Q: What does r2SCAN+D3(BJ)-ATM+SOC give for a neutral Hf vacancy defect in Hf1 In1 Pd2 (space group P4/mmm, no. 123) (32-atom cell, from the pure elements) (remark: doubtful: it includes the strain energy of another functional's geometry)?
A: The energy of formation is 2.80 eV.

Q: What does r2SCAN+SOC give for neutral antisite Ga on the Sn sublattice in Cu1 Ga1 Se4 Sn1 (space group I-4, no. 82) (35-atom cell, from the pure elements) (remark: doubtful: it includes the strain energy of another functional's geometry)?
A: The energy of formation is -0.31 eV.

Task: estimate the r2SCAN meta-GGA result for neutral antisite Ti on the Ru sublattice (site 2 of 2) in Pd1 Ru3 Ti8 (space group P4/mmm, no. 123) (48-atom cell, from the pure elements).
Answer: energy of formation 2.26 eV

Task: estimate the DFT-LDA result for neutral antisite Al on the P sublattice (4-fold site) in Al1 La2 Ni4 P3 (space group P-4m2, no. 115) (30-atom cell, from the pure elements) (remark: doubtful: it includes the strain energy of another functional's geometry).
Answer: energy of formation 0.49 eV

Task: estimate the MACE-MPA-0 (machine-learned potential) result for a neutral Sn vacancy defect in O3 Si1 Sn1 (space group R-3, no. 148) (30-atom cell, from the pure elements).
Answer: energy of formation 4.00 eV

Q: What does r2SCAN+SOC give for a neutral Te vacancy (7-fold site) in Na2PtTe2 (space group Cmc21) (30-atom cell, from the pure elements) (remark: doubtful: it includes the strain energy of another functional's geometry)?
A: The energy of formation is 2.67 eV.

Task: estimate the DFT (PBEsol) result for a neutral Sb vacancy defect (site 2 of 2) in In3 N1 P1 Sb1 (space group Cm, no. 8) (36-atom cell, from the pure elements).
Answer: energy of formation 0.50 eV

Q: What does PET-OMAD-S (machine-learned potential) give for a neutral Pt vacancy defect in Pt4 Si4 Ti3 (space group C2/m, no. 12) (33-atom cell, from the pure elements)?
A: The energy of formation is 1.95 eV.

Task: estimate the DFT-LDA result for a neutral Te vacancy defect (site 4 of 4) in Mg2 Te7 Zn5 (space group Imm2, no. 44) (28-atom cell, from the pure elements) (remark: doubtful: it includes the strain energy of another functional's geometry).
Answer: energy of formation 3.44 eV

Task: estimate the PET-OMAD-S (machine-learned potential) result for a neutral Se vacancy defect (site 5 of 5) in Cd5 Hg1 Se5 Te1 (space group Cm, no. 8) (36-atom cell, from the pure elements).
Answer: energy of formation 2.04 eV

Q: What does r2SCAN+D4 give for neutral antisite P on the Ga sublattice (next to 3 As and 1 P) in Al5 As6 Ga2 P1 (space group Cm, no. 8) (28-atom cell, from the pure elements)?
A: The energy of formation is 2.83 eV.

Q: What does HSE06 hybrid DFT give for a neutral V vacancy (next to 7 V and 1 Zn) in V7Zn (space group R-3m) (32-atom cell, Zn-rich) (remark: doubtful: it includes the strain energy of another functional's geometry)?
A: The energy of formation is 2.35 eV.

Q: What does r2SCAN+SOC give for a neutral Ba vacancy defect in Ba1 Ga2 Se2 Te2 (space group Cccm, no. 66) (42-atom cell, from the pure elements) (remark: doubtful: it includes the strain energy of another functional's geometry)?
A: The energy of formation is 6.74 eV.

Q: What does r2SCAN+SOC give for a neutral Ga vacancy defect in Ag1 Au2 Ba1 Ga1 (space group I-4m2, no. 119) (25-atom cell, from the pure elements) (remark: doubtful: it includes the strain energy of another functional's geometry)?
A: The energy of formation is 0.84 eV.

Task: estimate the r2SCAN meta-GGA result for a neutral Zn vacancy defect (11-fold site) in Ca2 Sr2 Zn3 (space group R-3m, no. 166) (28-atom cell, from the pure elements).
Answer: energy of formation 0.69 eV

Q: What does DFT-LDA give for a neutral Cr vacancy in Mo4Cr3 (space group P6/mmm) (28-atom cell, Cr-rich) (remark: doubtful: it includes the strain energy of another functional's geometry)?
A: The energy of formation is 3.12 eV.

Task: estimate the DFT (PBEsol) result for neutral antisite Sn on the Al sublattice in Al3 Co1 La3 Sn2 (space group P31m, no. 157) (27-atom cell, from the pure elements).
Answer: energy of formation -0.18 eV

Task: estimate the HSE06 hybrid DFT result for neutral antisite Hf on the Ir sublattice in Au3 Hf3 Ir2 (space group P-62m, no. 189) (24-atom cell, from the pure elements) (remark: doubtful: it includes the strain energy of another functional's geometry).
Answer: energy of formation 4.09 eV

Q: What does HSE06 hybrid DFT give for a neutral S vacancy defect (site 4 of 7) in Cd5 S7 Zn2 (space group Cm, no. 8) (28-atom cell, from the pure elements) (remark: doubtful: it includes the strain energy of another functional's geometry)?
A: The energy of formation is 2.83 eV.

Task: estimate the PET-OMat-S (machine-learned potential) result for a neutral Ge vacancy defect (site 7 of 9) in ordered Sn0.3125Ge0.5625Si0.125 (space group Cm, no. 8) (48-atom cell, from the pure elements).
Answer: energy of formation 2.32 eV

Task: estimate the DFT-LDA result for a neutral S vacancy defect (site 5 of 8) in Cd4 Mg1 S8 Zn3 (space group Cm, no. 8) (32-atom cell, from the pure elements) (remark: doubtful: it includes the strain energy of another functional's geometry).
Answer: energy of formation 3.46 eV

Task: estimate the HSE06 hybrid DFT result for a neutral Sr-on-Zn antisite in SrIrZnO5 (space group C2/c) (32-atom cell, from the pure elements) (remark: doubtful: it includes the strain energy of another functional's geometry).
Answer: energy of formation -1.05 eV

Task: estimate the rev-vdW-DF2 result for a neutral N interstitial in Mg9In2Sn (space group P4/mmm) (24-atom cell, from the pure elements) (remark: doubtful: it includes the strain energy of another functional's geometry).
Answer: energy of formation -1.97 eV

Q: What does DFT (PBEsol) give for a neutral Sn vacancy defect in Nb2 Sn3 Zr3 (space group P63/mcm, no. 193) (32-atom cell, from the pure elements)?
A: The energy of formation is 3.87 eV.